First-principles data

1. vanadium metal (V) (Im-3m, #229): PBEsol electron-phonon coupling constant λ 1.575, electrons' mean free path at 300 K 1.598 nm; vs measured: electron–phonon coupling constant = 0.6 (empirical, from tunnelling or Tc measurements)
2. Hf3TiC4 (Pm-3m): r2SCAN electron-phonon coupling constant λ 0.222, electrons' mean free path at 300 K 16.80 nm
3. NbZrSi (Ima2, #46): r2SCAN electron-phonon coupling constant λ 0.382, electrons' mean free path at 300 K 5.494 nm
4. Al5Cu3 (Cmm2, #35): PBEsol electron-phonon coupling constant λ 0.344, electrons' mean free path at 300 K 13.86 nm
5. TiNiSi2 (Pmn21): r2SCAN electron-phonon coupling constant λ 0.276, electrons' mean free path at 300 K 6.398 nm
6. GaTiSi (Cmcm, #63): r2SCAN electron-phonon coupling constant λ 0.389, electrons' mean free path at 300 K 7.598 nm
7. rock-salt InP (Fm-3m): r2SCAN electron-phonon coupling constant λ 1.287, electrons' mean free path at 300 K 2.477 nm
8. ZnNiSc2 (Fm-3m, #225): r2SCAN electron-phonon coupling constant λ 0.458, electrons' mean free path at 300 K 4.270 nm
9. FeB-type TiSi (Pnma), +1% biaxial strain in the (001) plane: r2SCAN electron-phonon coupling constant λ 0.127, electrons' mean free path at 300 K 14.67 nm
10. Ru2VZr (Fm-3m, #225): r2SCAN electron-phonon coupling constant λ 0.768, electrons' mean free path at 300 K 2.273 nm
11. WNb (Fd-3m), on the lattice of TaNb: PBEsol electron-phonon coupling constant λ 0.330, electrons' mean free path at 300 K 10.96 nm
12. Ti4C3N (Cmmm): r2SCAN electron-phonon coupling constant λ 0.352, electrons' mean free path at 300 K 10.48 nm